Calculations on Ba3Ga4Pb2 [#12] with vdW-DF yield a density of states within about 0.2 eV of the Fermi level of 0.404 states/eV per atom. Calculations on Ti4ReCo [Cmmm] with DFT-PBEsol yield a density of states within about 0.2 eV of the Fermi level of 1.228 states/eV per atom, a shear modulus (Hill average) of 76.46 GPa, a Young's modulus (Hill average) of 199.2 GPa, a Poisson's ratio (Hill average) of 0.302, a longitudinal speed of sound in a polycrystal of 5.703 km/s and a transverse speed of sound in a polycrystal of 3.035 km/s. Calculations on titanium tritelluride (TiTe3) [#123] with vdW-DF2 yield a density of states within about 0.2 eV of the Fermi level of 0.739 states/eV per atom, a mean Fermi velocity of 5.411 10⁵ m/s, a spin polarisation near the Fermi level of 60.03 % and a largest spin moment on one atom of 1.965 μB. Calculations on Ni4Cu5 [#139] with DFT (LDA) yield a density of states within about 0.2 eV of the Fermi level of 1.143 states/eV per atom, a spin polarisation near the Fermi level of -5.40 % and a largest spin moment on one atom of 0.031 μB. With v2-sregTM, we obtain for YCd4 [P21/m] (on the lattice of YGa4) (remark: doubtful: a control may not isolate what it is meant to, or may not be quite as described) a density of states within about 0.2 eV of the Fermi level of 0.619 states/eV per atom. With DFT-HSE06, we obtain for Mn2IrCo2PtAl2 [#115] a density of states within about 0.2 eV of the Fermi level of 0.387 states/eV per atom, a spin polarisation near the Fermi level of -24.91 % and a largest spin moment on one atom of 3.949 μB. Calculations on YPd2Al [#194] (-1% biaxial strain in the (0001) plane) with r2SCAN+D3(BJ) yield a density of states within about 0.2 eV of the Fermi level of 0.538 states/eV per atom, an energy relative to the unstrained cell of 2.371 meV/atom and a mean in-plane stress, positive in tension of -1.971 GPa. Calculations on WAu3 [#59] (+0.75% uniaxial strain along [010]) with DFT-PBEsol yield a density of states within about 0.2 eV of the Fermi level of 1.077 states/eV per atom, an energy relative to the unstrained cell of 0.381 meV/atom and a uniaxial stress, positive in tension of 1.053 GPa. With HSE06+D3(BJ), we obtain for 2H-tantalum disulphide [#194] (-0.5% biaxial strain in the (0001) plane) a density of states within about 0.2 eV of the Fermi level of 0.594 states/eV per atom, an energy relative to the unstrained cell of 0.810 meV/atom and a mean in-plane stress, positive in tension of -1.517 GPa. With DFT-r2SCAN, we obtain for Ir2SnB2 [I4/mmm] a density of states within about 0.2 eV of the Fermi level of 0.288 states/eV per atom. With DFT-PBEsol, we obtain for TiMoAs2 [#26] a density of states within about 0.2 eV of the Fermi level of 0.434 states/eV per atom. With AM05, we obtain for Ti2Fe2Rh2SiAl [#115] a density of states within about 0.2 eV of the Fermi level of 0.632 states/eV per atom, a spin polarisation near the Fermi level of 41.22 % and a largest spin moment on one atom of 0.424 μB. Calculations on Fe4CoPd2Ni [#139] (+1.2% biaxial strain in the (001) plane) with DFT-PBEsol yield a density of states within about 0.2 eV of the Fermi level of 0.795 states/eV per atom, a spin polarisation near the Fermi level of -60.70 %, a largest spin moment on one atom of 2.744 μB, a magnetocrystalline anisotropy (positive for an easy axis) of 0.002 meV/atom, a magnetocrystalline anisotropy per volume (positive for an easy axis) of 0.021 MJ/m³ and an orbital moment of the most magnetic element of 0.058 μB. Calculations on Ba2Ti2O5 [#47] with mBEEF yield a density of states within about 0.2 eV of the Fermi level of 0.283 states/eV per atom and a largest spin moment on one atom of 0.314 μB. Calculations on NbRh2 [I4/mmm] with DFT-HSE06 yield a density of states within about 0.2 eV of the Fermi level of 0.597 states/eV per atom, a mean Fermi velocity of 7.123 10⁵ m/s, a shear modulus (Hill average) of 83.16 GPa, a Young's modulus (Hill average) of 223.9 GPa, an elastic constant C11 of 393.0 GPa and an elastic constant C12 of 137.5 GPa. Calculations on AlB4NAs4 [#160] (at 5 GPa) with DFT-HSE06 (remark: doubtful) yield a density of states within about 0.2 eV of the Fermi level of 0.097 states/eV per atom. With r2SCAN+SOC, we obtain for ZrRhAgSn [#216] a density of states within about 0.2 eV of the Fermi level of 0.233 states/eV per atom. With AM05+SOC, we obtain for Mn5Au [#189] a density of states within about 0.2 eV of the Fermi level of 1.311 states/eV per atom, a largest spin moment on one atom of 3.525 μB and a largest orbital moment on one atom, in size of 0.056 μB. Calculations on YPb2 [#141] with LDA (VWN) yield a density of states within about 0.2 eV of the Fermi level of 0.729 states/eV per atom. With DFT-r2SCAN, we obtain for HfCr2C2 [#166] (remark: doubtful: a missing or small moment may come from starting with too little spin, or none) a density of states within about 0.2 eV of the Fermi level of 0.807 states/eV per atom. Calculations on VNb9 [P4/mmm] with WC yield a density of states within about 0.2 eV of the Fermi level of 1.607 states/eV per atom. Calculations on Ti4RuAlC2 [#187] with DFT-PBEsol yield a density of states within about 0.2 eV of the Fermi level of 0.647 states/eV per atom. With DFT-PBEsol, we obtain for CePtSi [I41md] (at 1.5 GPa) a density of states within about 0.2 eV of the Fermi level of 1.619 states/eV per atom. With vdW-DF, we obtain for W2ZnC [#166] a density of states within about 0.2 eV of the Fermi level of 0.516 states/eV per atom and a mean Fermi velocity of 3.859 10⁵ m/s.